W7Co6 in R-3m, no. 166, (10-10) in-plane biaxial strain of +2.4%, no out-of-plane cell relaxation
functional: EAM (force field)
energy relative to the unstrained cell: 25.08 meV/atom
mean in-plane stress, positive in tension: 11.39 GPa

RhNiZnGa in F-43m, +3.6% biaxial strain in the (110) plane
functional: MACE-MPA-0 (machine-learned potential)
energy relative to the unstrained cell: 23.31 meV/atom
mean in-plane stress, positive in tension: 7.231 GPa

CoNiSi4 in Pmmn, no. 59, (100) biaxial strain, ε = +1.5%
functional: MACE-MPA-0 (machine-learned potential)
energy relative to the unstrained cell: 5.261 meV/atom
mean in-plane stress, positive in tension: 4.100 GPa

Cu4ZnCdAl2Te8 in Amm2, no. 38, (001) in-plane biaxial strain of +1%, no out-of-plane cell relaxation
functional: SevenNet-0 (machine-learned potential)
energy relative to the unstrained cell: 1.840 meV/atom
mean in-plane stress, positive in tension: 1.007 GPa

LuNi5 in P6/mmm, no. 191, under uniaxial strain of +3% in the [0001] direction, other dimensions fixed
functional: PET-OMat-S (machine-learned potential)
energy relative to the unstrained cell: 10.42 meV/atom
uniaxial stress, positive in tension: 8.167 GPa

Sc4C2SbAs in P-6m2, no. 187, (11-20) biaxial strain, ε = -1%
functional: PET-MAD-S 1.6 (machine-learned potential)
energy relative to the unstrained cell: 1.727 meV/atom
mean in-plane stress, positive in tension: -1.705 GPa

V3Fe4 in I4/mmm, no. 139, (001) in-plane biaxial strain of +2%, no out-of-plane cell relaxation
functional: PET-OMat-S (machine-learned potential)
energy relative to the unstrained cell: 11.99 meV/atom
mean in-plane stress, positive in tension: 7.734 GPa

AgCu2In5 in Cm, no. 8, (001) biaxial strain, ε = -2.4%
functional: PET-OMAD-S (machine-learned potential)
energy relative to the unstrained cell: 5.238 meV/atom
mean in-plane stress, positive in tension: -1.700 GPa

KNbS3 in Amm2, no. 38, -3.6% strain applied along the [001] axis
functional: optPBE-vdW
remark: doubtful: it relaxed to a cell whose proportions differ from the given one's by over 8%
energy relative to the unstrained cell: 1.455 meV/atom
uniaxial stress, positive in tension: -0.420 GPa

Cd2ZnS2Te in P3m1, no. 156, +0.75% strain applied along the [1-100] axis
functional: PBEsol
energy relative to the unstrained cell: 0.110 meV/atom
uniaxial stress, positive in tension: 0.307 GPa

ordered Al0.5Ga0.5Te in P4/nmm, no. 129, (001) biaxial strain, ε = -1%
functional: r²SCAN
energy relative to the unstrained cell: 1.784 meV/atom
mean in-plane stress, positive in tension: -1.332 GPa

La2AlLuO6 in Pm, +2% uniaxial strain along [001], other dimensions held
functional: PET-OMat-S (machine-learned potential)
energy relative to the unstrained cell: 1.501 meV/atom
uniaxial stress, positive in tension: 1.608 GPa

W2S3Se in R3m, -3.6% biaxial strain in the (0001) plane
functional: r2SCAN+D3(BJ)
energy relative to the unstrained cell: 47.30 meV/atom
mean in-plane stress, positive in tension: -11.97 GPa

BaTiO3 (barium titanate) in Amm2, no. 38, strained +1.5% in shear between [010] and [100]
functional: PBEsol
energy relative to the unstrained cell: 1.073 meV/atom
shear stress: 1.807 GPa

Mg4Zn3O7 in R3m, no. 160, (11-20) in-plane biaxial strain of -4.5%, no out-of-plane cell relaxation
functional: CHGNet 0.3.0 (machine-learned potential)
energy relative to the unstrained cell: 51.96 meV/atom
mean in-plane stress, positive in tension: -21.32 GPa

Mg3Sn3Se2Te4 in C2/m, no. 12, +3% strain applied along the [001] axis
functional: PBEsol
energy relative to the unstrained cell: 3.621 meV/atom
uniaxial stress, positive in tension: 1.404 GPa

Sr2Rh2GeSi in P4mm, no. 99, (001) biaxial strain, ε = -3%
functional: LDA
remark: doubtful: it relaxed to a cell whose proportions differ from the given one's by over 8%
energy relative to the unstrained cell: 16.64 meV/atom
mean in-plane stress, positive in tension: -4.303 GPa

Sn2Ge5Se7 in R-3m, no. 166, (0001) in-plane biaxial strain of +3%, no out-of-plane cell relaxation
functional: PBEsol
energy relative to the unstrained cell: 16.54 meV/atom
mean in-plane stress, positive in tension: 3.744 GPa

FePd7 in Fm-3m, no. 225, (110) in-plane biaxial strain of +2.25%, no out-of-plane cell relaxation
functional: MEAM (force field)
energy relative to the unstrained cell: 17.28 meV/atom
mean in-plane stress, positive in tension: 7.935 GPa

K3AsP2 in C2/c, no. 15, +1.6% strain applied along the [100] axis
functional: vdW-DF
energy relative to the unstrained cell: 0.440 meV/atom
uniaxial stress, positive in tension: 0.260 GPa

TiSn2S3Se3 in R3, no. 146, -1% strain applied along the [11-20] axis
functional: rev-vdW-DF2
energy relative to the unstrained cell: 0.667 meV/atom
uniaxial stress, positive in tension: -0.842 GPa

c-hafnium(IV) nitride, -1.2% strain applied along the [111] axis
functional: PET-OMat-S (machine-learned potential)
energy relative to the unstrained cell: 1.464 meV/atom
uniaxial stress, positive in tension: -3.608 GPa

Li2SnGeS4 in Cm, -1.5% biaxial strain in the (100) plane, other dimensions held
functional: LAK
energy relative to the unstrained cell: 3.279 meV/atom
mean in-plane stress, positive in tension: -1.571 GPa

BaRh2Sn in P63/mmc, no. 194, (10-10) in-plane biaxial strain of -3%, no out-of-plane cell relaxation
functional: PET-MAD-S 1.6 (machine-learned potential)
energy relative to the unstrained cell: 17.49 meV/atom
mean in-plane stress, positive in tension: -3.995 GPa

ordered CdS0.8Se0.2 in I4/m, no. 87, -1% strain applied along the [001] axis
functional: MACE-MPA-0 (machine-learned potential)
energy relative to the unstrained cell: 0.578 meV/atom
uniaxial stress, positive in tension: -0.868 GPa

post-perovskite MgGeO3 in Cmcm, +2% biaxial strain in the (100) plane, other dimensions held
functional: rigid-ion Morse (force field)
energy relative to the unstrained cell: 9.775 meV/atom
mean in-plane stress, positive in tension: 7.859 GPa

C4F6 in R-3m, no. 166, (0001) biaxial strain, ε = +1%
functional: rVV10
energy relative to the unstrained cell: 0.180 meV/atom
mean in-plane stress, positive in tension: 0.208 GPa

ordered PbSe0.5S0.5 in P4/mmm, no. 123, strained +3% in shear between [001] and [110]
functional: PET-OMAD-S (machine-learned potential)
energy relative to the unstrained cell: 0.866 meV/atom
shear stress: 0.343 GPa

FeCu2 in Fmmm, no. 69, (001) biaxial strain, ε = +0.75%
functional: EAM (force field)
remark: not the ground state
energy relative to the unstrained cell: 0.360 meV/atom
mean in-plane stress, positive in tension: 0.597 GPa

Ga5Al2As5Sb2 in R3m, no. 160, +4.5% strain applied along the [0001] axis
functional: PBEsol
energy relative to the unstrained cell: 16.89 meV/atom
uniaxial stress, positive in tension: 4.944 GPa

Sc2Ga4AlInO12 in C2, +1% uniaxial strain along [100]
functional: PET-OMat-S (machine-learned potential)
energy relative to the unstrained cell: 0.569 meV/atom
uniaxial stress, positive in tension: 1.562 GPa

ZrSi2 in Cmcm, +2.25% uniaxial strain along [100]
functional: MACE-MPA-0 (machine-learned potential)
energy relative to the unstrained cell: 6.081 meV/atom
uniaxial stress, positive in tension: 5.149 GPa